Ga replacing Hf near the interface of an amorphous HfO₂ layer on amorphous InGaZn₄O₇, distance to interface 2 = 2.1 Å, in a-HfO₂, O coordination number 8; HSE06 (remark: one site in one model; involves a charge at which the stack's own anions bond to each other; this method missed its lab check); transition level above valence band of amorphous InGaZn4O7 (+2/+1): 1.14 eV; transition level below conduction band of amorphous InGaZn4O7 (+2/+1): 1.34 eV; transition level above valence band of amorphous HfO2 (+2/+1): 1.10 eV; transition level below conduction band of amorphous HfO2 (+2/+1): 4.46 eV; transition level above valence band of amorphous InGaZn4O7 (+1/-1): 1.87 eV; transition level below conduction band of amorphous InGaZn4O7 (+1/-1): 0.60 eV
interstitial In near the interface of amorphous Al2O3 on amorphous InGaZn4O7, 4.5 Å into the amorphous Al2O3 from interface 2, bonded to 6 O at charge +3, bonded to 1 Al + 1 O at charge +1; HISS (remark: one site in one model; a metastable level in HSE06; the same calculation in HSE06 missed its lab check); transition level above valence band of amorphous InGaZn4O7 (+2/+1): 3.18 eV